Calculated properties

* Ca2CuGa (No. 11): r²SCAN calculated energy band gap 0.00 eV
* PbAl30SiN32 (No. 215), no spin: r²SCAN density 3.64 g cm⁻³, cohesive energy per atom 5.66 eV per atom
* Cu2ZnGeTe2S2 (100) surface (No. 5): r²SCAN+rVV10 (remark: may be polar) surface energy σ 0.87 J/m^2
* niobium(III) nitride (100) surface (No. 225): r²SCAN surface energy σ 1.22 J/m^2
* 1T-rhodium ditelluride: r²SCAN enthalpy of formation -0.43 eV per atom
* CuPt-ordered InGaP2: r²SCAN+rVV10 modulus of rigidity 43 GPa, Young modulus 108 GPa
* Li3CuO3 (No. 136): an optimally tuned hybrid with spin-orbit coupling calculated energy band gap 3.55 eV [measured: Li3CuO3 (phase not stated): band gap 0.88 eV (298 K, n-type)]
* Ca3Cu4 (010) surface (No. 63): RPBE DFT-RPBE adsorption energy E_ads of H -0.31 eV, DFT-RPBE adsorption energy E_ads of S -2.45 eV, difference in energy of adsorption (H minus S) at the GGA-RPBE level 2.14 eV
* TiRu4Al3 (116) surface (No. 139): RPBE surface energy σ 2.27 J/m^2
* NiCu2Zn (P4/mmm): r²SCAN bulk elastic modulus 167 GPa
* MgIn2GeN4 (No. 121): HSE06 calculated energy band gap 1.94 eV
* Y3GaO6 (No. 206): r²SCAN density 5.27 g cm⁻³, signed distance to the hull of all other phases (positive above) 145 meV atom⁻¹, cohesive energy per atom 6.53 eV per atom